Calculated properties

formula & system & functional & remark & log10 of the ratio of the uptake rate on Cu(111) to that on Si3N4 at 150 °C & log10 of the ratio of the uptake rate on Cu(111) to that on Si3N4 at 250 °C & log10 of the ratio of the uptake rate on Cu(111) to that on Si3N4 at 350 °C \\
\hline
bare Cu(111) vs. amorphous Si3N4 (4.3 nm⁻² NH2, 4.3 nm⁻² NH) & initial uptake of bis(cyclopentadienyl)cobalt with no inhibitor, p_precursor = 10 Pa & transition-state theory on optB88-vdW//r2SCAN+rVV10 (no better than guessing on published processes) & r2SCAN+rVV10 missed its lab check on sticking probabilities; first steps on ideal surfaces, not a film's selectivity; one patch of a glass that a learned potential made; the slab has a lower form; this approach missed its lab check on selectivity; uptake on Cu(111) may be too high; uptake on Si3N4 may be too low & 10.4 & 8.7 & 6.5 \\